r²SCAN run on (010) Cl2O8Pr2Ti3 surface (No. 60) finished: surface energy = 0.76 J/m2
GGA-PBEsol run on B4Co3Fe (No. 6) finished: average surface energy γ_avg of the Wulff particle = 2.984 J/m2, percentage area of the main crystallographic form in the equilibrium habit = 31 %, flatness of the minimum-surface-energy crystal shape = 1.08, Wulff shape elongation = 1.1, particle sphericity from the Wulff construction = 0.93, E_f of a 5 nm nanoparticle = -0.275 eV per atom
r²SCAN+rVV10 run on sulphotsumoite (Bi3STe2) finished: theoretical density = 7.82 g/cc, decomposition energy (negative if stable) = 53 meV per atom, E_coh = 2.85 eV per atom; vs measured: density 8.13 g/cm³ (sulphotsumoite, calculated from cell, X-ray)
r²SCAN run on NiTe2V (No. 53) finished: theoretical density = 6.56 g/cc, decomposition energy (negative if stable) = 16 meV per atom, E_coh = 3.87 eV per atom, Fermi-level density of states = 0.18 per eV per atom
r²SCAN+rVV10 run on BiO2Y2 (No. 139), face: (0 0 1) finished: surface energy of the most stable (001) termination = 1.08 J/m2, work function of the most stable (001) termination = 4.94 eV
HSE06, as a correction to r²SCAN+rVV10 run on (100) O4Se3Sm4 surface (No. 38), against: Si (remark: a learned potential puts a cut that couldn't be used 0.13 J/m² lower; 4f levels left out) finished: E_vac − E_VBM (HSE06) = 5.20 eV, E_vac − EC (HSE06) = 3.14 eV
r²SCAN run on rhodarsenide (AsRh2), argon interstitial defect (Ar_{i}) finished: effective volume of one added argon atom = 49.5 Å³, Δμ_tot of the cell upon incorporation of a single Ar atom = 0.00 Bohr magnetons
r²SCAN+DMFT at 600 K with a fixed double counting, paramagnetic run on CoNi6Zr2 (No. 12), double counting: fixed, kelvin: 600 finished: paramagnetic DMFT band gap = 0.0 eV, DMFT mass renormalization = 1.39
r²SCAN run on LaTiGe (P4/nmm) finished: rigidity modulus = 41 GPa, E-modulus = 101 GPa
r²SCAN+rVV10 run on (12-1) β-tetraphosphorus pentasulfide surface finished: surface energy = 0.17 J/m2
DFT-LDA run on Mo3Si4Y2 (No. 14) finished: theoretical density = 6.62 g/cc, decomposition energy (negative if stable) = -75 meV per atom, Fermi-level density of states = 0.39 per eV per atom
G0W0@r²SCAN run on GeO4Ti (No. 65), start: r²SCAN finished: minimum direct band gap Eg (G0W0 on r2SCAN) = 3.19 eV, direct QP gap minus fundamental QP gap (G_0W_0 from r2SCAN) = 0.00 eV